Relaxed structures from a DFT study of interstitial O near the interface of amorphous Al2O3 on amorphous InGa3Zn2O8

They can include metastable forms and reference structures, such as a clean host or a free molecule. Learned potentials proposed many of the starting structures, and made any amorphous part.

A periodic cell (Al52Ga30In10O159Zn20), relaxed in HSE06:
271
Lattice="11 0 0 0 11 0 0 0 25.3497" pbc="T T T"
Ga 8.364 3.923 0.229
O 7.866 9.348 0.223
O 0.273 9.892 0.28
In 2.521 3.885 0.409
Zn 7.539 0.292 0.692
Zn 3.588 0.665 0.667
O 5.614 7.179 0.715
Ga 5.534 5.223 0.942
Ga 9.58 9.066 0.929
Ga 3.431 7.321 0.976
O 3.68 5.455 1.114
O 8.947 5.477 1.143
O 5.788 3.164 1.199
In 10.972 6.178 1.226
O 1.507 7.705 1.17
O 8.964 2.842 1.61
O 0.334 0.984 1.744
O 2.968 2.287 1.665
Zn 10.912 2.869 1.661
O 3.272 10.109 1.739
Zn 1.43 9.678 1.893
O 8.977 10.524 2.143
O 6.276 0.324 2.175
O 0.743 4.47 2.323
O 9.873 7.779 2.328
Ga 6.033 2.063 2.609
O 3.927 7.806 2.739
O 5.983 5.487 2.776
Zn 8.304 6.376 2.778
Ga 10.282 0.368 3.139
O 7.252 7.974 3.097
Zn 8.659 3.614 3.31
Ga 5.611 7.268 3.29
Ga 2.815 1.994 3.446
Ga 3.842 9.86 3.449
In 7.285 9.983 3.459
O 0.365 9.822 3.596
O 4.643 2.507 3.852
Zn 4.777 4.541 3.901
O 0.952 6.722 3.884
O 7.254 2.382 3.96
Ga 10.705 8.062 3.965
O 2.85 0.334 4.131
Ga 1.256 4.812 4.059
O 9.972 1.809 4.293
O 8.67 5.196 4.317
Zn 2.812 7.118 4.285
O 5.418 9.74 4.368
O 1.741 2.938 4.55
O 3.098 5.186 4.639
O 2.964 8.896 5.008
O 8.61 10.626 4.961
O 5.134 7.193 5.117
Zn 1.599 10.301 5.123
Ga 8.281 1.462 5.244
Ga 5.476 2.399 5.557
O 5.893 4.213 5.619
O 10.026 7.983 5.642
O 0.509 4.681 5.796
Zn 10.658 2.911 5.856
Ga 4.638 8.831 5.945
O 6.631 1.113 6.163
In 7.782 4.947 6.224
Zn 4.803 5.837 6.382
O 8.731 2.817 6.516
In 2.421 3.82 6.477
Zn 10.728 6.295 6.601
O 4.016 2.395 6.705
In 9.059 9.506 6.708
O 0.575 10.254 6.707
O 4.534 10.423 6.965
O 7.051 9.102 7.227
O 0.912 2.464 7.431
O 9.173 5.67 7.484
O 1.293 7.025 7.519
Ga 6.3 10.764 7.457
O 6.287 5.986 7.644
Zn 1.44 0.601 7.743
O 3.613 5.037 7.678
O 4.213 8.021 7.737
Ga 0.824 8.723 7.801
O 8.754 0.199 8.105
Ga 4.389 1.876 8.417
In 7.993 2.198 8.5
O 10.075 8.819 8.485
Zn 2.895 6.668 8.636
Ga 3.829 9.748 8.611
O 6.076 1.165 8.72
O 3.09 0.686 8.842
In 6.138 7.774 8.816
Ga 5.391 4.785 8.908
O 2.031 9.424 8.948
O 7.069 3.968 9.064
Ga 0.306 2.717 9.197
Zn 8.722 5.135 9.269
O 5.479 9.717 9.537
O 9.599 3.197 9.555
O 4.413 3.254 9.626
O 0.199 0.833 9.656
O 1.547 3.909 9.84
Ga 9.531 10.915 9.8
O 4.742 6.259 9.873
Ga 9.472 7.87 9.936
O 7.772 7.183 9.977
Zn 1.875 10.989 10.329
O 10.113 6.226 10.363
Zn 6.24 0.245 10.574
O 8.179 1.001 10.586
O 2.222 6.827 10.739
Ga 3.01 3.251 10.805
O 9.721 9.444 11.001
In 0.723 5.343 11.227
O 2.941 9.782 11.351
O 2.377 1.664 11.489
Ga 4.061 6.286 11.616
In 9.136 2.578 11.703
Zn 7.787 6.296 11.813
O 3.41 4.549 12.049
Ga 2.155 8.297 11.957
O 5.285 0.997 12.094
O 10.968 3.513 12.09
O 5.8 7.963 12.1
O 8.196 4.437 12.169
O 5.849 6.504 12.343
Zn 3.634 0.141 12.531
O 10.271 1.034 12.826
Ga 1.043 1.506 12.813
Ga 9.815 9.087 12.862
O 3.365 7.384 13.026
O 8.421 7.851 13.01
O 0.571 8.3 12.994
O 0.645 5.627 13.319
O 1.948 0.032 13.537
Ga 6.198 1.764 13.464
Ga 6.75 8.511 13.598
O 8.037 2.081 13.659
O 6 3.602 13.684
Zn 4.166 4.154 13.756
Al 0.14 4.039 13.857
Al 7.819 4.05 13.853
O 6.675 10.29 13.897
O 1.359 2.766 14.053
Al 0.714 7.046 14.294
O 9.703 10.016 14.446
Ga 9.444 0.939 14.606
O 9.53 4.004 14.613
O 7.507 5.591 14.795
Al 3.735 7.494 14.812
O 4.223 5.719 15.022
O 5.811 7.659 15.049
O 3.397 9.297 15.098
O 5.541 1.411 15.217
Al 2.038 10.478 15.176
O 2.092 6.809 15.315
O 10.337 7.292 15.329
O 3.313 3.452 15.52
Al 6.522 10.946 15.488
Al 5.898 5.825 15.608
Al 8.774 6.507 15.728
Al 1.506 2.515 15.829
O 10.572 1.909 15.902
O 0.841 4.293 15.886
Al 2.551 5.132 15.867
Al 9.979 9.005 15.946
O 8.146 0.392 16.014
O 2.341 0.965 16.062
O 8.299 8.238 16.101
O 0.702 9.666 16.053
Al 4.814 2.753 16.206
Al 9.873 3.582 16.392
O 5.856 4.169 16.496
O 5.766 9.805 16.555
Al 4.103 9.347 16.74
Al 6.633 8.229 16.751
O 9.056 5.207 16.935
O 8.168 2.905 16.989
O 4.119 7.636 17.011
O 6.754 6.404 17.162
Al 7.384 4.457 17.357
Al 8.082 1.261 17.548
O 2.654 5.303 17.613
O 2.955 10.201 17.641
O 4.387 1.987 17.697
O 1.637 2.582 17.78
Al 1.203 9.635 17.784
Al 2.774 1.038 17.923
Al 2.941 6.975 18.144
O 10.286 9.139 18.131
O 10.425 3.496 18.206
O 1.49 7.969 18.239
O 6.628 0.637 18.337
Al 1.278 4.35 18.349
O 9.473 0.858 18.543
Al 0.036 1.829 18.545
O 6.934 8.548 18.48
O 0.998 0.23 18.59
O 0.219 5.752 18.605
Al 7.345 6.848 18.939
Al 9.56 5.085 18.953
Al 10.846 7.457 18.964
O 7.597 4.815 19.081
O 9.091 6.886 19.087
Al 5.227 1.571 19.227
Al 6.471 10.074 19.401
Al 9.562 10.271 19.36
O 4.812 9.37 19.647
O 3.493 0.937 19.676
O 3.556 6.804 19.77
O 6.064 2.926 20.139
O 1.977 4.259 20.075
O 6.055 6.455 20.099
O 8.063 10.097 20.227
O 0.585 1.913 20.256
Al 1.085 0.165 20.483
Al 6.239 4.715 20.529
O 5.818 0.48 20.629
Al 4.999 7.846 20.629
O 2.191 9.748 20.595
O 9.871 4.715 20.676
O 0.276 7.511 20.684
Al 3.865 10.472 20.677
Al 3.035 5.507 20.82
O 10.541 10.339 20.786
Al 1.406 3.047 21.253
O 4.459 4.607 21.394
Al 6.669 1.832 21.486
Al 0.133 5.837 21.53
Al 1.816 8.157 21.534
O 6.339 8.617 21.593
O 1.889 6.258 21.923
O 3.683 8.203 21.878
Al 7.707 9.583 21.888
O 8.345 2.353 21.979
O 7.276 4.884 22.035
Al 8.966 4.227 22.15
O 1.104 0.411 22.277
O 2.777 2.456 22.262
O 0.495 3.986 22.395
O 4.005 10.934 22.479
Al 10.722 10.184 22.595
Al 4.225 3.394 22.664
O 9.19 9.06 22.715
O 5.713 2.458 22.847
O 9.87 6.037 22.766
O 7.201 0.102 22.851
Al 2.574 0.827 23.045
O 0.907 8.834 23.039
Al 6.654 5.767 23.446
O 5.088 6.401 23.43
Al 8.53 1.363 23.463
Al 9.328 7.478 23.543
Al 4.294 7.918 23.478
Al 5.47 10.805 23.511
O 10.031 0.477 23.873
O 9.32 3.775 23.947
O 7.658 7.111 24.029
Al 0.086 3.964 24.068
O 5.465 9.146 24.137
O 4.111 3.481 24.422
O 2.963 8.024 24.631
O 2.149 0.552 24.694
Al 5.765 2.582 24.768
O 6.693 4.582 24.832
Al 1.128 8.391 24.779
O 5.17 0.856 24.892
O 7.585 1.901 24.866
O 0.973 5.146 25.005
O 10.342 7.702 24.983
O 0.554 2.59 25.073
Al 6.65 8.185 25.056
Al 0.441 0.747 25.225

A periodic cell (Al52Ga30In10O159Zn20, charge -1, net moment 1 μB), relaxed in HSE06:
271
Lattice="11 0 0 0 11 0 0 0 25.3497" pbc="T T T"
Ga 8.371 3.936 0.235
O 7.868 9.363 0.227
O 0.278 9.898 0.277
In 2.527 3.895 0.447
Zn 7.574 0.322 0.699
Zn 3.586 0.656 0.681
O 5.591 7.2 0.686
Ga 9.588 9.069 0.928
Ga 5.538 5.246 0.969
Ga 3.455 7.348 0.99
O 3.685 5.473 1.116
O 8.971 5.481 1.148
O 5.788 3.176 1.209
In 10.998 6.181 1.241
O 1.517 7.714 1.17
O 8.991 2.846 1.6
O 2.975 2.277 1.685
Zn 10.936 2.853 1.675
O 3.297 10.063 1.718
O 0.341 0.967 1.77
Zn 1.438 9.701 1.895
O 9.006 10.54 2.126
O 6.292 0.343 2.168
O 0.779 4.452 2.324
O 9.892 7.783 2.32
Ga 6.064 2.084 2.627
O 6.001 5.509 2.791
Zn 8.308 6.356 2.786
O 3.953 7.783 2.775
O 7.28 7.961 3.082
Ga 10.289 0.359 3.193
Zn 8.738 3.603 3.324
Ga 5.639 7.282 3.386
Ga 3.873 9.796 3.437
In 7.309 9.981 3.416
Ga 2.86 1.99 3.476
O 0.397 9.813 3.608
O 7.327 2.392 3.928
O 4.68 2.506 3.877
O 0.969 6.705 3.877
Zn 4.823 4.556 3.956
Ga 10.737 8.051 3.951
O 2.921 0.304 4.102
Ga 1.289 4.774 4.071
O 10.01 1.825 4.344
O 8.693 5.19 4.33
Zn 2.825 7.097 4.34
O 5.466 9.631 4.318
O 1.783 2.911 4.595
O 3.11 5.178 4.614
O 8.671 10.623 4.884
O 3.039 8.869 5.044
Zn 1.684 10.284 5.12
Ga 8.29 1.455 5.243
O 5.208 7.118 5.205
Ga 5.459 2.375 5.61
O 5.927 4.181 5.638
O 10.016 7.947 5.612
O 0.493 4.667 5.782
Zn 10.681 2.897 5.997
Ga 4.755 8.802 5.981
O 6.627 1.05 6.066
In 7.82 4.912 6.237
Zn 4.818 5.771 6.515
O 8.737 2.786 6.568
In 2.401 3.845 6.555
Zn 10.749 6.285 6.602
In 9.001 9.43 6.614
O 0.625 10.312 6.663
O 4.036 2.445 6.776
O 4.617 10.414 6.951
O 6.992 9.003 7.066
O 9.216 5.621 7.512
O 1.235 7.116 7.51
Ga 6.405 10.762 7.481
O 0.996 2.549 7.591
Zn 1.487 0.668 7.719
O 3.459 5.158 7.684
O 6.347 5.802 7.738
O 4.281 7.997 7.779
Ga 0.843 8.825 7.784
O 8.551 0.089 7.964
Ga 4.437 1.948 8.499
O 10.068 8.951 8.499
In 8.116 2.178 8.562
Zn 2.845 6.757 8.647
Ga 3.912 9.781 8.594
O 6.139 1.239 8.68
In 6.221 7.716 8.758
O 3.176 0.696 8.86
O 2.116 9.425 8.917
Ga 5.672 4.75 9.205
Zn 9.062 5.011 9.334
O 0.189 0.64 9.374
O 7.32 3.932 9.395
O 5.632 9.703 9.436
Ga 0.585 2.635 9.531
O 9.799 3.088 9.649
Ga 9.591 10.74 9.582
O 4.495 3.329 9.709
O 1.706 4.071 10.004
O 5.022 6.278 10.01
O 7.87 7.265 9.955
Ga 9.585 7.863 9.952
O 10.325 6.258 10.306
Zn 1.856 10.977 10.271
O 8.314 0.901 10.435
Zn 6.428 0.144 10.489
O 2.369 7.125 10.698
O 9.807 9.43 11
O 1.661 1.847 11.103
Ga 3.161 3.308 11.077
In 1.026 5.573 11.268
O 3.072 9.986 11.339
In 9.045 2.473 11.68
Zn 7.773 6.372 11.748
Ga 4.332 6.518 11.736
O 3.356 4.947 12.046
Ga 2.283 8.508 11.993
O 5.665 0.714 12.071
O 10.607 3.838 12.176
O 8.341 4.54 12.163
O 6.033 6.992 12.396
Zn 3.783 0.376 12.497
O 3.857 2.403 12.588
O 10.223 1.082 12.835
Ga 1.023 1.445 12.809
Ga 9.829 9.124 12.859
O 8.506 7.835 12.99
O 0.655 8.409 13.008
O 3.526 7.644 13.061
Ga 5.943 2.05 13.251
O 0.715 5.721 13.337
O 1.985 0.059 13.49
O 7.955 2.192 13.568
O 6.025 3.854 13.609
Ga 6.734 8.247 13.567
Zn 4.02 4.094 13.674
Al 7.828 4.122 13.842
O 1.224 2.832 13.943
O 6.654 9.997 13.862
Al 0.091 4.196 13.957
Al 0.752 7.156 14.298
O 9.696 10.063 14.445
Ga 9.37 0.999 14.577
O 9.478 4.112 14.682
O 7.497 5.665 14.801
Al 3.766 7.565 14.874
O 5.481 1.452 15.045
O 4.177 5.735 15.011
O 5.76 7.634 15.125
O 3.399 9.374 15.139
Al 2.031 10.517 15.144
O 2.108 6.902 15.332
O 10.348 7.324 15.32
Al 6.449 10.934 15.276
O 3.243 3.471 15.527
Al 5.86 5.803 15.588
Al 8.791 6.521 15.725
Al 1.484 2.585 15.756
O 0.833 4.367 15.799
Al 2.556 5.192 15.841
O 8.035 0.472 15.904
O 10.514 1.971 15.88
Al 9.962 9.03 15.928
O 2.272 1.015 16.027
O 0.695 9.693 16.033
Al 4.771 2.741 16.133
O 8.297 8.232 16.122
Al 9.781 3.595 16.424
O 5.825 4.154 16.461
O 5.769 9.874 16.518
Al 6.606 8.258 16.726
Al 4.107 9.43 16.77
O 8.114 2.938 17.013
O 9.017 5.243 16.974
O 4.09 7.714 17.039
O 6.696 6.394 17.19
Al 7.322 4.501 17.372
Al 8.014 1.266 17.485
O 4.375 1.983 17.643
O 2.614 5.351 17.598
O 2.93 10.273 17.647
O 1.601 2.634 17.753
Al 1.185 9.677 17.763
Al 2.738 1.097 17.892
Al 2.91 7.022 18.139
O 10.262 9.172 18.118
O 10.397 3.533 18.199
O 1.463 8.018 18.248
O 6.603 0.662 18.349
Al 1.257 4.39 18.353
O 9.433 0.877 18.474
Al 0.001 1.861 18.517
O 6.894 8.576 18.464
O 0.959 0.268 18.577
O 0.19 5.79 18.605
Al 9.525 5.125 18.95
Al 7.307 6.878 18.93
Al 10.816 7.499 18.964
O 7.566 4.838 19.101
O 9.057 6.925 19.103
Al 5.204 1.603 19.201
Al 9.54 10.313 19.337
Al 6.446 10.099 19.393
O 4.778 9.409 19.634
O 3.463 1.003 19.66
O 3.526 6.834 19.767
O 6.034 2.954 20.133
O 1.958 4.287 20.073
O 6.028 6.487 20.108
O 0.554 1.949 20.236
O 8.044 10.134 20.212
Al 1.063 0.203 20.469
Al 6.223 4.745 20.534
O 5.773 0.509 20.626
Al 4.97 7.883 20.619
O 2.182 9.797 20.597
O 9.858 4.743 20.67
O 0.259 7.549 20.683
Al 3.856 10.539 20.662
Al 3.017 5.535 20.821
O 10.516 10.378 20.772
Al 1.384 3.069 21.246
O 4.435 4.629 21.396
Al 6.643 1.86 21.477
Al 0.112 5.872 21.521
Al 1.805 8.193 21.528
O 6.317 8.666 21.567
O 1.865 6.283 21.919
O 3.664 8.221 21.879
Al 7.694 9.612 21.873
O 8.325 2.375 21.972
O 7.265 4.903 22.041
Al 8.96 4.254 22.15
O 1.08 0.452 22.269
O 2.756 2.483 22.264
O 0.471 3.999 22.395
O 3.986 10.964 22.476
Al 10.707 10.212 22.586
Al 4.207 3.418 22.671
O 9.176 9.082 22.702
O 7.186 0.128 22.839
O 5.698 2.484 22.848
O 9.848 6.063 22.756
Al 2.553 0.851 23.046
O 0.9 8.868 23.035
O 5.083 6.418 23.404
Al 8.515 1.384 23.455
Al 6.648 5.784 23.456
Al 9.318 7.503 23.541
Al 4.286 7.931 23.475
Al 5.454 10.828 23.503
O 10.012 0.488 23.872
O 9.317 3.791 23.945
O 7.65 7.136 24.028
Al 0.086 3.957 24.075
O 5.461 9.166 24.123
O 4.099 3.494 24.431
O 2.961 8.035 24.63
O 2.143 0.557 24.696
Al 5.751 2.596 24.779
O 6.696 4.609 24.849
Al 1.132 8.405 24.776
O 5.155 0.872 24.888
O 7.576 1.921 24.863
O 0.974 5.136 25.012
O 10.345 7.714 24.974
O 0.544 2.581 25.078
Al 6.643 8.212 25.054
Al 0.436 0.747 25.239

A periodic cell (Al52Ga30In10O159Zn20, charge -2), relaxed in HSE06:
271
Lattice="11 0 0 0 11 0 0 0 25.3497" pbc="T T T"
Ga 8.357 3.96 0.203
O 7.834 9.36 0.203
O 0.244 9.889 0.245
In 2.499 3.892 0.407
O 5.585 7.158 0.644
Zn 7.508 0.318 0.734
Zn 3.563 0.676 0.679
Ga 9.546 9.086 0.919
Ga 5.514 5.227 0.977
Ga 3.408 7.322 0.97
O 3.657 5.459 1.084
O 8.916 5.515 1.114
O 5.739 3.186 1.188
In 10.951 6.195 1.24
O 1.481 7.714 1.155
O 8.984 2.87 1.541
Zn 10.92 2.842 1.634
O 0.284 0.956 1.728
O 2.936 2.289 1.661
O 3.228 10.09 1.696
Zn 1.374 9.724 1.884
O 8.93 10.552 2.113
O 6.234 0.369 2.22
O 0.718 4.459 2.272
O 9.842 7.814 2.311
Ga 6 2.128 2.637
Zn 8.247 6.404 2.75
O 3.901 7.796 2.714
O 5.972 5.539 2.79
O 7.221 8.001 3.096
Ga 10.205 0.393 3.168
Zn 8.748 3.658 3.26
Ga 5.574 7.321 3.382
Ga 3.788 9.814 3.407
Ga 2.824 2.021 3.458
In 7.247 10.014 3.492
O 0.325 9.859 3.587
O 0.894 6.722 3.829
O 7.298 2.512 3.854
O 4.621 2.567 3.876
Zn 4.805 4.649 4.027
Ga 1.204 4.78 4.013
Ga 10.678 8.084 3.956
O 2.875 0.334 4.093
O 9.936 1.917 4.244
O 8.717 5.25 4.264
Zn 2.783 7.06 4.295
O 5.372 9.558 4.302
O 1.683 2.9 4.534
O 3.009 5.133 4.539
O 2.875 8.886 4.941
O 8.672 10.724 4.865
O 4.94 7.049 5.125
Zn 1.585 10.351 5.101
Ga 8.212 1.558 5.178
Ga 5.381 2.444 5.619
O 9.987 8.058 5.63
O 5.903 4.214 5.672
O 0.436 4.697 5.724
O 6.505 1.024 5.838
Zn 10.561 2.949 5.907
Ga 4.524 8.746 5.904
In 7.85 5.039 6.174
In 2.346 3.873 6.443
O 8.618 2.83 6.525
Zn 10.77 6.361 6.554
Zn 4.908 5.747 6.693
In 9.126 9.661 6.69
O 0.585 10.33 6.701
O 3.959 2.48 6.785
O 4.461 10.424 6.84
O 7.1 9.288 7.152
O 6.614 6.259 7.332
Ga 6.207 10.879 7.31
O 0.871 2.469 7.377
O 1.299 7.147 7.43
O 9.342 5.549 7.475
O 3.395 5.127 7.635
O 4.205 8.027 7.662
Zn 1.53 0.656 7.753
Ga 0.822 8.805 7.809
O 8.915 0.302 8.045
O 6.109 1.346 8.452
Ga 4.442 2.095 8.528
O 10.086 8.872 8.524
Ga 3.834 9.77 8.487
In 7.997 2.232 8.619
In 6.281 7.828 8.593
Zn 2.846 6.683 8.656
O 3.179 0.814 8.876
O 2.058 9.564 8.9
Ga 0.309 2.71 9.152
O 7.142 4.131 9.339
Zn 8.851 5.166 9.255
O 5.445 9.705 9.402
O 9.638 3.259 9.517
O 0.291 0.848 9.652
O 1.559 3.875 9.783
O 4.831 6.537 9.818
Ga 9.616 10.934 9.754
O 4.481 3.327 9.922
O 7.785 7.284 9.998
Ga 9.517 7.891 9.98
Ga 5.659 4.823 10.107
Zn 1.997 0.031 10.339
O 8.334 1.06 10.515
O 1.94 7.024 10.524
O 10.055 6.225 10.556
Ga 2.908 3.238 10.903
O 9.81 9.467 11.03
In 0.887 5.354 11.233
Zn 5.635 10.28 11.189
O 3.043 9.781 11.406
O 2.351 1.615 11.575
Ga 4.921 7.106 11.605
In 9.162 2.52 11.686
Zn 8.067 6.219 11.813
O 5.885 5.545 11.891
Ga 2.199 8.241 11.873
O 0.035 3.406 12.027
O 5.953 8.554 12.019
O 2.968 4.55 12.117
O 5.204 0.826 12.236
O 8.339 4.354 12.274
Zn 3.478 0.199 12.712
O 10.236 1.02 12.903
Ga 0.979 1.572 12.855
O 3.585 7.426 12.889
Ga 9.908 9.094 12.865
O 8.495 7.818 13.027
O 0.668 8.294 13.035
Zn 4.533 4.578 13.177
O 0.425 5.628 13.305
Ga 6.199 1.634 13.527
O 1.801 0.035 13.594
Ga 6.875 8.574 13.62
O 6.007 3.483 13.726
Al 0.016 4.003 13.722
O 8.026 2.012 13.759
Al 7.817 3.937 13.902
O 6.799 10.342 13.997
O 1.221 2.808 14.162
Al 0.683 7.005 14.293
O 9.719 9.967 14.473
Ga 9.445 0.903 14.671
O 9.539 3.942 14.676
Al 3.783 7.459 14.726
O 7.508 5.533 14.79
O 4.287 5.663 14.915
O 5.83 7.633 14.959
O 3.357 9.264 15.061
O 2.148 6.712 15.162
Al 1.979 10.445 15.202
O 5.544 1.359 15.297
O 10.354 7.252 15.392
O 3.235 3.392 15.641
Al 5.908 5.765 15.609
Al 6.56 10.944 15.598
Al 8.778 6.452 15.73
Al 2.632 5.066 15.823
Al 1.536 2.515 15.899
O 10.557 1.843 16.009
Al 9.963 8.967 15.977
O 8.2 0.304 16.117
O 2.325 0.92 16.085
O 8.28 8.185 16.086
O 0.685 9.617 16.095
Al 4.77 2.737 16.189
O 0.844 4.264 16.192
Al 9.907 3.537 16.437
O 5.843 4.138 16.51
O 5.747 9.747 16.548
Al 6.615 8.184 16.746
Al 4.078 9.318 16.692
O 8.152 2.856 17.014
O 9.029 5.163 16.953
O 4.13 7.607 16.96
O 6.726 6.379 17.152
Al 7.372 4.397 17.37
Al 8.102 1.23 17.607
O 2.711 5.322 17.579
O 2.955 10.153 17.644
O 4.388 1.949 17.706
O 1.634 2.507 17.85
Al 1.203 9.599 17.814
Al 2.778 1.003 17.937
Al 2.966 6.965 18.13
O 10.269 9.094 18.149
Al 1.253 4.35 18.176
O 1.494 7.93 18.237
O 6.621 0.584 18.333
O 10.382 3.45 18.259
O 6.928 8.512 18.473
O 0.981 0.177 18.621
O 9.468 0.831 18.62
Al 0.036 1.798 18.568
O 0.197 5.729 18.578
Al 7.333 6.811 18.937
Al 9.556 5.045 18.956
Al 10.834 7.417 18.959
O 7.57 4.788 19.085
O 9.075 6.848 19.093
Al 5.22 1.527 19.226
Al 6.463 10.032 19.406
Al 9.558 10.227 19.383
O 3.495 0.884 19.685
O 4.808 9.335 19.656
O 3.562 6.799 19.766
O 1.948 4.258 20.015
O 6.058 2.891 20.132
O 6.044 6.429 20.098
O 8.053 10.049 20.234
O 0.567 1.87 20.289
Al 1.065 0.132 20.503
Al 6.215 4.684 20.521
O 5.826 0.447 20.629
Al 4.992 7.814 20.643
O 2.167 9.711 20.588
O 9.85 4.692 20.685
O 0.262 7.476 20.677
Al 3.843 10.418 20.69
Al 3.013 5.477 20.771
O 10.527 10.297 20.81
Al 1.401 3.057 21.204
O 4.434 4.57 21.353
Al 6.652 1.806 21.487
Al 0.13 5.804 21.529
Al 1.8 8.128 21.532
O 6.333 8.585 21.598
O 1.897 6.242 21.9
O 3.669 8.222 21.874
Al 7.687 9.563 21.9
O 8.322 2.333 21.98
O 7.25 4.863 22.029
Al 8.932 4.205 22.141
O 2.756 2.437 22.229
O 1.097 0.357 22.296
O 0.519 3.996 22.378
O 3.991 10.929 22.479
Al 4.199 3.376 22.643
Al 10.704 10.156 22.613
O 9.169 9.045 22.727
O 5.688 2.442 22.837
O 9.865 6.027 22.763
O 7.18 0.088 22.852
Al 2.559 0.824 23.043
O 0.882 8.793 23.033
O 5.061 6.388 23.343
Al 6.625 5.759 23.436
Al 8.502 1.349 23.47
Al 9.313 7.459 23.544
Al 4.276 7.905 23.472
Al 5.448 10.806 23.521
O 10.007 0.47 23.863
O 9.312 3.766 23.921
Al 0.08 3.966 24.048
O 7.636 7.103 24.01
O 5.444 9.14 24.124
O 4.076 3.47 24.397
O 2.942 8.006 24.615
O 2.134 0.551 24.692
Al 5.739 2.59 24.767
O 6.671 4.577 24.817
Al 1.105 8.376 24.778
O 5.144 0.858 24.897
O 7.549 1.892 24.86
O 0.549 2.582 25.038
O 0.944 5.151 24.995
O 10.315 7.699 24.982
Al 6.637 8.184 25.041
Al 0.419 0.742 25.211
